{"formula": "wurtzite GaN with Mg on 8.33% of the cation sites and Si on 8.33% of the cation sites", "case": "(0001) film at +2% biaxial strain, one quasi-random Ga40Mg4Si4N48 cell", "xc": "r2SCAN+rVV10", "(Z*11 + Z*22)/2 of N, mean, with axis 3 along c [e]": -2.64, "mean transverse (Born) effective charge Z*T of N for displacement and polarization along c [e]": -2.75}